{"compound": "h-BN", "system": "-1.6% strain applied along the [11-20] axis", "method": "revPBE", "remark": "doubtful: the cell may not be fully relaxed", "hole effective mass (harmonic mean over directions) [m_e]": 0.909}
{"compound": "ordered Hf0.5Zr0.5", "space_group": "R-3m", "method": "r²SCAN", "N(E) within ~0.2 eV of E_F [states/eV per atom]": 1.426, "mean Fermi speed [10⁵ m/s]": 4.531, "Hill-averaged shear modulus G_H [GPa]": 39.69, "Young's modulus (Voigt–Reuss–Hill average) [GPa]": 104.8, "relative energy vs. the P-6m2 polymorph [meV atom⁻¹]": 77.60, "Hill-averaged Poisson ratio": 0.320}